formula	symmetry	system	method	remark	result
Al/Rh-terminated RhAl(110) with one Rh atom 2.3 Å below the surface replaced by Nb	-	-	rev-vdW-DF2	-	Nb z-coordinate relative to the top atoms of the clean slab (positive towards vacuum) -1.80 Å; displacement Δr of Nb from its nominal lattice site 0.46 Å; shortest d(Nb–Rh) 2.53 Å; shortest d(Nb–Al) 2.73 Å; net Bader charge of Nb 0.57 e; maximum displacement of the host atoms 0.47 Å
amorphous Ga-Zn-O with Ga:Zn = 1:5	-	O atom (bonded to 1 Ga and 2 Zn; 2.95 Å from the defect) at an O vacancy holding two H (charge +2; as one H on metal and a hydroxyl; the missing O was bonded to 4 Zn; nearest metals Zn at 1.9 Å, Zn at 2.0 Å, Zn at 2.4 Å, Zn at 2.7 Å and Zn at 3.5 Å)	DFT-r2SCAN	not checked against measurements; a learned potential made the glass; without the cell's charged background, about 0.2 eV higher per unit of positive charge; with the core hole its sign may differ	initial-state ΔBE(O 1s) vs. the O mean in the defect-free film 0.01 eV; defect-induced initial-state shift in the O 1s binding energy of the same atom 0.23 eV
gas-phase reaction of RhCl(CO) with PH3 giving the oxidative-addition product RhH(PH2)Cl(CO)	-	-	ωB97X-D3(BJ)	-	q_Hirshfeld(Rh) in the product 0.31 e
sinoite (Si2N2O)	-	B–vacancy complex (BSi–VN), ground-state structure at each charge state q	DFT-r2SCAN	not checked against measurements	Ω_rel at q = 0 -10.9 Å3; dE_f/dε for biaxial strain in the (001) plane, tension positive, q = 0 107 meV/%; formation energy change per unit tensile strain under [100] uniaxial stress, defect charge 0 46 meV/%
ZnTe	-	Te-site Ge (GeTe), defects of charge -2 at 1 × 10²⁰ cm⁻³, no scattering by free electrons or holes	PBEsol (partly with r2SCAN force constants) + T-matrix and Boltzmann transport	the same calculation in r2SCAN missed its lab check on dopants that give free carriers; the defect's scattering is probably a little low; the change in the bonds probably reaches beyond the atoms calculated	average inverse phonon lifetime due to defects at 0.5 THz 0.056 ns⁻¹; average inverse phonon lifetime due to defects at 1 THz 2.1 ns⁻¹; average inverse phonon lifetime due to defects at 1.5 THz 48 ns⁻¹; average inverse phonon lifetime due to defects at 2 THz 33 ns⁻¹
4H-SiC	P63mc	Al on Si's site next to vanadium (V, which isn't a vacancy) on Si's site, 4H polytype, charge -1, spin 1/2, on the hexagonal site of Si and the quasi-cubic site of Si, about Cs symmetry, nucleus: Si with 4 C at 1.86 to 1.89 Å, 3.1 Å from the atom with the most spin, mean of 4 alike	DFT-HSE06	the isotropic part lacks core polarization	isotropic hyperfine constant a(²⁹Si) -26.2 MHz; ²⁹Si anisotropic hyperfine parameter b (with A∥ = a + 2b) -1.56 MHz
InP	-	Sn–vacancy complex (SnIn–VIn), ground-state structure at each charge state q	DFT-r2SCAN	-	trap level E_t − E_v (-/2-) 0.49 eV; pressure coefficient of ε(-1/-2) − E_V -26 meV/GPa; pressure coefficient of the depth of the (-1/-2) charge transition level below the conduction band edge 111 meV/GPa
intermediate along the In(CH3)3 + Si2Cl6 → In(SiCl3)(CH3)2 + SiCl3CH3 silylation pathway in the gas phase	-	singlet, whose only reacting bonds are the old Si-Si and the new Si-C	ωB97X-D3(BJ)	-	entropy relative to the separated reactants at 298 K and 1 bar -191.5 J/(mol K); r(In–Cl) for the extra bond linking the two reactants 2.57 Å; In–Cl Mayer BO (additional inter-reactant bond) 0.47; sum of Hirshfeld charges on the atoms of the first reactant 0.37 e
H-terminated Ge(100)-(2×1) (one H per dimer atom)	-	etch step (*Ge)2(*GeH)GeH + HF(g) + H2O(g) → (*Ge)2GeHF + *GeH2 + H2O(g) (HF breaking the Ge-Ge dimer bond, with H2O as the proton's relay), 1.28 nm² supercell	r2SCAN+rVV10	-	zero-point energy correction to the barrier relative to the adsorbed reactant -0.07 eV; ZPE correction to the coadsorption energy of both molecules before reaction 0.16 eV
amorphous In-Ga-Zn oxide (In:Ga:Zn = 1:3:2)	-	O atom (bonded to 2 Ga and 1 Zn; 3.76 Å from the defect) at an O vacancy (charge +2; the missing O was bonded to 1 In, 2 Ga and 1 Zn; nearest metals In at 2.1 Å, Zn at 2.3 Å, Ga at 2.4 Å, Ga at 2.4 Å and In at 2.8 Å)	DFT-r2SCAN	not checked against measurements; a learned potential made the glass; without the cell's charged background, about 0.2 eV higher per unit of positive charge; with the core hole its sign may differ	initial-state ΔBE(O 1s) vs. the O mean in the defect-free film 0.43 eV; defect-induced initial-state shift in the O 1s binding energy of the same atom 0.21 eV
α-Al2O3	R-3c	Ag at an interstitial site (Ag_{i}), spin magnetic moments of 1 and 0 μB in charge states 0 and -1, respectively, metastable in charge state 0	HISS	one charge is never the lowest (negative U); such values missed their lab check	full width at half maximum of the emission band at 0 K for hole capture at charge -1 0.65 eV
a single Fe adatom on Ag(100)	-	-	r2SCAN+rVV10	this method missed its lab check on metal adatoms	E_ad, free-atom reference (negative for exothermic adsorption) -2.619 eV
ZrF4 (β polymorph), (-111) surface	-	reaction Zr(OCH3)2* + F* + Si(CH3)3(OCH3)(g) → Zr(OCH3)3* + SiF(CH3)3(g) at a top Zr atom (originally bonded to 6 F), surface unit cell of 1.80 nm²	r2SCAN+rVV10	not checked against measurements; a state may be metastable	reaction energy of ligand uptake -0.14 eV
elementary step (CH3)3CNH2* → CH3C(CH2)(CH3)NH2* + H* on the Rh(111) surface precovered by 2.5 Me-amd nm⁻²	-	1.57 nm² cell, Me-amd: N,N'-dimethylacetamidinate	harmonic transition-state theory on rev-vdW-DF2	this method missed its lab check on clean surfaces' barriers; may be too fast, as any rise to the separated fragments isn't counted	decadic logarithm of the forward rate coefficient in s⁻¹ at 200 °C 6.3; decadic logarithm of the forward rate coefficient in s⁻¹ at 300 °C 7.4; decadic logarithm of the forward rate coefficient in s⁻¹ at 400 °C 8.2
VN	P-6m2	Re diffusing by the vacancy mechanism, V-site substitutional–vacancy pair, vacancy also on the V site	DFT-r2SCAN	not checked against measurements	solute–vacancy binding enthalpy at 0 K (positive when the pair is bound) 0.54 eV
A-La2O3	-	O-site N (NO), spin magnetic moments of 0 and 1 μB in charge states +1 and 0, respectively, metastable in charge state +1	DFT-HSE06	one charge is never the lowest (negative U); a lower electronic state was found	ΔQ in the one-dimensional configuration coordinate diagram (+1/0) 2.80 amu^½ Å; largest atom displacement on changing charge state, +1/0 0.12 Å
freestanding (10-10)-oriented film of wurtzite ZnO (P63mc, 6 cation layers thick)	-	p(2×1), clean surfaces, 1 substitutional In at Zn sites with 1 N at O sites per 34 Å² cell, dopants in the surface cation layer	one-shot HSE06 on r2SCAN+rVV10 orbitals and geometries	the same calculation in r2SCAN+rVV10 missed its lab check	In segregation energy relative to the film center, negative when favorable -0.567 eV per In
surface reaction CH3NH* → CH3N* + H* over θ-CuAl2(101) (Al/Cu termination)	-	-	harmonic transition-state theory on r2SCAN+rVV10//rev-vdW-DF2	the same calculation in rev-vdW-DF2 missed its lab check on barriers	decadic logarithm of the forward rate coefficient in s⁻¹ at 200 °C -1.5; decadic logarithm of the forward rate coefficient in s⁻¹ at 300 °C 1.1; decadic logarithm of the forward rate coefficient in s⁻¹ at 400 °C 2.9; log10 of the backward rate constant in site⁻¹ s⁻¹ at 300 °C and unit coverages 0.8
GaN	-	Fe–Ge complex (FeGa–GeGa), total magnetic moment 5 μB for q = +1 and 4 μB for q = 0	DFT-r2SCAN	this method missed its lab check	trap level E_t − E_v (+/0) 1.97 eV; trap depth E_c − E_t (+/0) 0.40 eV
Pbca-ZrO2 (antipolar orthorhombic polymorph)	-	+1% biaxial strain relative to the polar phase's (011) plane, lowest-energy orientation for this phase	DFT-r2SCAN	not checked against measurements	computed E_g 4.29 eV
reactant complex of the gas-phase abstraction Ir(acac)(CO)2 + O → Ir(CH3C(O)CHC(CH2)O)(CO)2 + OH	-	triplet; acac: acetylacetonate	PW6B95-D3(BJ)//ωB97X-D3(BJ)	not checked against measurements	enthalpy change from the free reactants at 298 K -91.4 kJ mol⁻¹
Si–N bond cleavage in Si(NH2)3-NH2 (silicon nitride cluster model) via acid hydrolysis with aqueous H3O⁺	-	6 extra explicit H2O, [etchant] = 1 M, associative pathway	PBE0-D3(BJ)/SMD//B3LYP-D4	this method missed its lab check; in ωB97M-V/SMD it lies below a neighboring minimum, so is no barrier from that side	Gibbs energy ΔG of transition state 2 (transfer of hydrogen) relative to the infinitely separated reactants at 25 °C -26.8 kJ mol⁻¹; ΔG(separated reactants → TS3) at 25 °C with 2 H transfers in TS3 -29.2 kJ mol⁻¹
reaction Si2Cl6* → 2 SiCl3* on Ni-terminated δ-Ni2Si(100) (axes b < a < c) precovered with 22.9 Ni per nm²	-	1.05 nm² surface supercell	r2SCAN+rVV10//rev-vdW-DF2	the same calculation in rev-vdW-DF2 missed its lab check on clean surfaces' barriers; may include the slab's own magnetism; the path may rise further; only an estimate, as no saddle converged; further bonds break past the saddle	activation energy from the adsorbed reactant 0.39 eV; transition-state energy referenced to the vapor-phase reactant -1.14 eV
Sc(Me-amd)3 adsorbed on Al/Sc-terminated Al3Sc(111) precovered with 2.0 Me-amd per nm²	-	2.03 nm² cell, Me-amd: N,N'-dimethylacetamidinate	optB88-vdW//rev-vdW-DF2	the same calculation in rev-vdW-DF2 missed its lab check on clean surfaces; it binds differently on the clean surface	weakening of adsorption relative to the clean surface (positive if weaker) 1.68 eV